First-principles data

r²SCAN+rVV10 run on a free-standing (10-10) film of 12 cation layers cut from α (corundum, R-3c) Al2O3, indexed on a 4.8 × 4.8 × 13.0 Å cell, with 2 × (3 O replaced by 2 N) on each face per 62 Å² cell (remark: not checked against measurements) finished: average N–cation bond length for N coordinated by 4 cations in the film interior = 1.92 Å, mean Bader partial charge of 4-fold cation-coordinated N in the film interior = -2.37 e
r²SCAN+rVV10 run on slab model of the antipolar orthorhombic Pbca Hf₀.₅Zr₀.₅O₂ (010) surface (free-standing, 6 cation layers), indexed with a = 10.0 Å, b = 5.2 Å, c = 5.1 Å, Hf and Zr on alternating planes, each surface with 2 NH in place of O per 51 Å² (remark: not checked against measurements; sensitive to the arrangement of H) finished: average bond length of 4-fold coordinated N at the surface with the higher vacuum level = 2.18 Å, average partial charge (Bader) of N with cation coordination number 4 at the higher-vacuum-level termination = -1.72 e, ⟨d(NH₂–cation)⟩ for NH₂ shared by 2 cations (higher-vacuum-level surface) = 2.25 Å, mean q_Bader of NH₂ bound to 2 cations (face with higher E_vac) = -0.60 e, average bond length of 2-fold coordinated O at the surface with the higher vacuum level = 1.98 Å, average partial charge (Bader) of O with cation coordination number 2 at the higher-vacuum-level termination = -1.24 e